DFT-HSE06 run on orthorhombic ordered MgSe0.8S0.2 (space group Cmc2_1, no. 36) finished: calculated energy band gap = 3.69 eV
DFT-r2SCAN run on orthorhombic PaAl4 (space group Imma, no. 74) finished: bulk modulus = 101 GPa
DFT-r2SCAN run on orthorhombic Sc3Rh2In3 (space group Cmcm, no. 63) finished: net magnetic moment μ = 0.00 Bohr magnetons per atom
B3LYP run on orthorhombic MnSn15O32 (space group Fmmm, no. 69) (remark: the magnetic order is undecided) finished: largest site-resolved magnetic moment = 2.68 μB, net magnetization = 0.06 T
DFT-r2SCAN run on triclinic Y16PdAl15O48(1 0 2) slab (space group P-1, no. 2) finished: surface energy γ = 1.63 J m⁻²
an optimally tuned hybrid (PBE-based, with a spin-orbit correction) run on gamma-CuBr finished: calculated direct–fundamental bandgap difference (optimally tuned hybrid functional) = 0.00 eV
DFT-PBEsol run on tetragonal ZnZr8N4(1 0 0) slab (space group I4/m, no. 87) finished: work function Φ = 3.53 eV
DFT-r2SCAN run on tetragonal Ta5C4(3 1 0) slab (space group I4/m, no. 87) finished: surface energy γ = 2.12 J m⁻²
r²SCAN+rVV10 run on tetragonal Nd4Bi3Te (space group I4/mmm, no. 139) (remark: 4f moments left out) finished: net magnetic moment μ = 0.00 Bohr magnetons per atom
DFT-HSE06 run on rhombohedral MgZr(BO3)2 (space group R-3, no. 148) finished: net magnetic moment μ = 0.00 Bohr magnetons per atom
DFT-r2SCAN run on monoclinic Sc6As5Te (space group C2/m, no. 12) finished: density = 5.02 g/cm3, energy relative to the most stable decomposition products = 14 meV/atom, crystal binding energy relative to isolated atoms = 4.97 eV per atom, total density of states (TDOS) at EF = 0.20 per eV per atom
r²SCAN+rVV10 run on Zn3BeTe4 (space group P-43m), (110) surface finished: electron affinity χ from a semilocal functional = 3.12 eV, ionisation potential from a semi-local functional = 5.40 eV
r²SCANh run on Ag2BeSnTe4 (space group I-42m) finished: formation enthalpy = -0.24 eV per atom
DFT-r2SCAN run on orthorhombic SrMnSi2 (space group Cmcm, no. 63) finished: formation enthalpy = -0.41 eV per atom
DFT-r2SCAN run on Zr2Ti2N3 (space group C2/m) finished: formation enthalpy = -1.76 eV per atom
DFT-r2SCAN run on Ni5Pt2 (space group Cmmm) finished: net magnetic moment μ = 0.71 Bohr magnetons per atom